Compound; Symmetry; Case; Theory; Remark; Result
Cs4Br2IClF4; Amm2; -; r2SCAN meta-GGA; -; mean atomic volume 31.5 Å³ per atom
AgAlSiO4; I-4; -; DFT (PBEsol); -; bulk modulus K 80 GPa
Cd3Zn3S2Se4; P3m1; +1.6% uniaxial deformation along [1-100], cell otherwise fixed; HSE06 hybrid DFT; -; lowest zone-center optical phonon frequency (negative if imaginary) 26.32 cm^-1
TaPt; P4/nmm; -; PET-OMat-S (machine-learned potential); -; mean atomic volume 17.0 Å³ per atom
Cu3In; Pm-3m; on the lattice of Ag3In; HSE06 hybrid DFT; -; "density of states N(E) averaged over approximately E_F ± 0.2 eV 0.268 states/eV per atom; Fermi velocity averaged over the Fermi surface 13.17 10⁵ m/s"
NiAs-type BaO; P63/mmc; uniaxial strain ε = -1.2% along [1-100]; SG4; -; mean atomic volume 19.8 Å³ per atom
SrLaS2F; P4/nmm; -; DFT (PBEsol); doubtful: the gap is so narrow that the bands may be inverted; directionally averaged hole effective mass (harmonic mean) 1.167 m_e
AlNbO4; F-43m; -; DFT (PBEsol); doubtful; directionally averaged hole effective mass (harmonic mean) 2.308 m_e